Simulation summary

tetragonal Fe4Cd3Ge in P4/mmm by PBEsol -> elastic constant C13 111.5 GPa, elastic constant C33 139.0 GPa, elastic constant C44 81.96 GPa, largest spin moment on one atom 2.617 μB, Poisson's ratio (Hill average) 0.316, longitudinal speed of sound in a polycrystal 4.658 km/s
tetragonal Pu2SOCl2 in P-4m2 by SevenNet-l3i5 (machine-learned potential) -> volume 20.6 Å³/atom
Cs2CuNiCl6 in P-3m1, on the lattice of Rb2CuNiCl6 by r2SCAN -> theoretical band gap 0.00 eV
orthorhombic TaMoPt4 in Pmmm by r2SCAN -> formation energy -0.59 eV/atom
BaTi4O9 in Pmmn by r2SCAN -> volume 12.5 Å³/atom
Hf4Zr2FeAs2 in Amm2 by PBEsol -> formation energy -0.68 eV/atom
Rb2KNaCu2P2 in Pm by r2SCAN -> electron effective mass 0.49 m_e
orthorhombic Ag12CuAu in Cmmm, uniaxially strained by -1% along [100] by SevenNet-l3i5 (machine-learned potential) -> volume 17.6 Å³/atom
wurtz-stannite AgCd2GaS4, -3% (001) biaxial strain by GLLB-SC -> electron effective mass 0.17 m_e
monoclinic C2H6Zn in P21/c, under 1 GPa pressure by r2SCAN+D4 -> theoretical band gap 4.58 eV
tetragonal Ta2NbMo3 in I4/mmm, 67% unlike-species pairs, I4/mmm ordering by PBEsol -> formation energy -0.17 eV/atom
tetragonal Pd9NiAg2 in P4/mmm, -2% (001) biaxial strain by PBEsol+SOC -> density of states within about 0.4 eV of the Fermi level 1.254 states/eV per atom, largest orbital moment on one atom, in size 0.087 μB
tetragonal CoCuAl3 in I4mm by r2SCAN -> density 5.303 g/cm³, mean distance to the nearest neighbour 2.484 Å, lattice constant a 2.987 Å, lattice constant c 14.28 Å, mean distance from the Co site to its 14 nearest neighbours 2.682 Å
rhombohedral YRu2NiGa4 in R-3m, in the unit cell of YCo2NiGa4 by PBEsol+DMFT -> theoretical band gap 0.00 eV
cubic CsAsCl6 in F-43m by HSE06 -> electron effective mass 0.89 m_e
cubic Ag2HfSO6 in Fm-3m, under 5 GPa pressure by PET-OMat-S (machine-learned potential) -> volume 10.5 Å³/atom
tetragonal MgZr4N5 in I4/m by HSE06 -> density of states within about 0.2 eV of the Fermi level 0.183 states/eV per atom
hexagonal LaIrAl in P-62m by r2SCAN (remark: doubtful: it includes the strain energy of another functional's geometry) -> formation energy -0.88 eV/atom
triclinic C10H8Br2Cl2N2Pt in P-1, under 2 GPa pressure by HSE06+D3(BJ) -> theoretical smallest direct gap 3.122 eV
Ca3SiN3 in R-3 by PBEsol+D3(BJ) -> hole mass (harmonic mean over directions) 0.982 m_e
orthorhombic Sr2Ta2O7 (strontium pyrotantalate) in Cmc21 by M06-SX -> theoretical smallest direct gap 4.994 eV [measured: Sr2Ta2O7 (Cmcm): band gap = 4.55 eV (powder)]
Bi2Au2Sn in P3m1 by r2SCAN -> theoretical band gap 0.00 eV
orthorhombic CaPdAu in Imma by PBEsol -> density 9.802 g/cm³, mean distance to the nearest neighbour 2.888 Å, lattice constant a 5.478 Å, lattice constant b 5.505 Å, lattice constant c 7.717 Å, mean distance from the Au site to its 6 nearest neighbours 2.738 Å
tetragonal LiAg2SbSe4 in I-4 by PET-MAD-S 1.6 (machine-learned potential) -> shear modulus (Hill average) 10.82 GPa, Young's modulus (Hill average) 29.60 GPa, elastic constant C11 47.50 GPa, elastic constant C12 36.76 GPa, elastic constant C13 31.90 GPa, elastic constant C33 42.36 GPa
Rb2CdGeTe4 in I-42m by MACE-MPA-0 (machine-learned potential) -> volume 38.4 Å³/atom
TaIrCo2 in Amm2 by vdW-DF-C09 -> density of states within about 0.2 eV of the Fermi level 0.815 states/eV per atom
orthorhombic HfPd6Al in Amm2 by HSE06 (remark: doubtful: it includes the strain energy of another functional's geometry) -> formation energy -0.93 eV/atom
cubic LaOs4As12 in Im-3, uniaxially strained by -0.8% along [111] by PBEsol -> volume 18.3 Å³/atom
rhombohedral HfTa3C3Si in R3m by PBEsol -> formation energy -0.67 eV/atom
trigonal TaMoSi2C4 in P3m1, under 4 GPa pressure by vdW-DF3-opt1 -> volume 11.6 Å³/atom
triclinic C6H6N2O2Se in P-1 by rVV10 -> volume 10.7 Å³/atom
AlIn3Ga4N6Sb2 in Pm by r2SCAN -> density 6.209 g/cm³, mean distance to the nearest neighbour 2.098 Å, lattice constant a 5.853 Å, lattice constant b 3.339 Å, lattice constant c 13.69 Å, β of the conventional cell 102.2 °